Computed values

compound  symmetry  theory  remark  configurational energy (P-3m1 ordering taken as zero) [meV atom⁻¹]
NbTiAlC  P-6m2  DFT-PBE  doubtful: it includes the strain energy of another functional's geometry  -22.70